DFT results

HSE06 ΔSCF on r2SCAN+rVV10 geometries run on hydrogen-passivated Si(100)-2×1 surface with a single H on every dimer atom, surface Si atom (bonded to H and 2 Si, and to S of the adsorbate; 0.1 Å above the adsorbate-free surface's top heavy atom) beside reacted COS (inserted into a surface Si-Si bond), adsorbate coverage of 0.85 per nm² (remark: its lab check passed, but had no case like this; other products may be lower) finished: binding energy Eb of the silicon 2p3/2 level with respect to the vacuum level of the surface without adsorbates (calibrated to one measured line) = 104.71 eV, EB(Si 2p3/2) − EB(substrate Si 2p3/2) = 0.80 eV
PBEsol ΔSCF on r2SCAN+rVV10 geometries run on surface of dried amorphous SiO2, with exposed Si atoms under strain and 1.4 free OH per square nanometre, surface Si atom (bonded to 4 O, and to F of the adsorbate; 1.5 Å below the adsorbate-free surface's top heavy atom) beside intact adsorbed XeF2, adsorbate coverage of 0.69 per nm² (remark: its lab check passed, but had no case like this; one small patch, and a learned potential made the glass; the surface is metastable, as it has a lower form; at best metastable, as a reacted form is lower) finished: binding energy Eb of the silicon 2p3/2 level with respect to the vacuum level of the surface without adsorbates (calibrated to one measured line) = 109.36 eV, EB(Si 2p3/2) − EB(substrate Si 2p3/2) = 0.79 eV